{"compound": "KYbMo₂O₈", "space_group": "#60", "method": "DFT (r2SCAN)", "electron density of states mass [m_e]": 7.2, "effective density of conduction states at 300 K [per cm³]": 4.8e+20, "distance to the next conduction band of its spin [eV]": 0.00, "distance to the conduction bottom of the other spin [eV]": 2.95, "hole mass [m_e]": 3.5, "hole density of states mass [m_e]": 3.4}
{"compound": "RbLiNd₂Mo₄O₁₆", "space_group": "#15", "method": "DFT (r2SCAN)", "electron density of states mass [m_e]": 11, "effective density of conduction states at 300 K [per cm³]": 8.9e+20, "distance to the next conduction band [eV]": 0.00, "hole mass [m_e]": 4.8, "hole density of states mass [m_e]": 5.1, "effective density of valence states at 300 K [per cm³]": 2.9e+20}